DFT results

ordered Ta7Si0.5Ge0.5 (Cmmm) / AM05 / DOS within ~0.4 eV of EF: 0.959 states/eV per atom
ordered W0.8Mo0.2C (P-6m2) / WC / DOS within ~0.4 eV of EF: 0.182 states/eV per atom
Fe2Si3Zr3 (Cmcm), Sn(Si) (next to 2 Fe and 7 Zr), sublattice concentration 1/18 / PBEsol / DOS within ~0.4 eV of EF: 0.822 states/eV per atom
double perovskite Ba2NiO6Os, La(Ba), sublattice concentration 1/8 / MS1 / DOS within ~0.4 eV of EF: 0.334 states/eV per atom / spin polarization near the Fermi level: 96.01 % / total magnetization of the cell: 17 μ_B / highest spin magnetic moment among all atomic sites: 1.739 μ_B
B2Fe2O5 (P-1), v(O)^{0} (site 5 of 5), 36 atoms per supercell / LDA / DOS within ~0.4 eV of EF: 0.281 states/eV per atom / spin polarization near the Fermi level: -99.57 % / total magnetization of the cell: 32 μ_B / highest spin magnetic moment among all atomic sites: 3.602 μ_B
Ge4Si5Sn3 (Pm) / HSE06 / DOS within ~0.4 eV of EF: 0.018 states/eV per atom
Ir3Mo2Pt3 (Pm) / HSE06 / DOS within ~0.4 eV of EF: 0.678 states/eV per atom
Al4BaMg8 (I4/mmm), Ca(Mg) (10-fold site), sublattice concentration 1/32 / HSE06 / DOS within ~0.4 eV of EF: 0.348 states/eV per atom
AgNTi2Zr (P4/mmm), Ti(Ag)^{0}, 30 atoms per supercell / r²SCAN / DOS within ~0.4 eV of EF: 0.765 states/eV per atom
Ag4Au2In3Sn (Amm2) / LDA / DOS within ~0.4 eV of EF: 0.300 states/eV per atom
Ag7Pt (Fm-3m), N(i)^{0}, 32 atoms per supercell / r²SCAN / DOS within ~0.4 eV of EF: 0.268 states/eV per atom
AuIn2 (Fm-3m), Ge(Au), sublattice concentration 1/8 / r²SCAN / DOS within ~0.4 eV of EF: 0.327 states/eV per atom
BCaCuNi3 (P6/mmm), Cd(Cu), sublattice concentration 1/6 / r²SCAN / DOS within ~0.4 eV of EF: 0.367 states/eV per atom
ordered PtSe1.4Te0.6 (P3m1) / rev-vdW-DF2 / DOS within ~0.4 eV of EF: 0.345 states/eV per atom
AlB2 (P6/mmm) / PBEsol+D3(BJ) / DOS within ~0.4 eV of EF: 0.110 states/eV per atom
C5Hf2Nb2W (R3m), N(C) (next to 3 Hf and 3 W), sublattice concentration 1/20 / r²SCAN / DOS within ~0.4 eV of EF: 0.268 states/eV per atom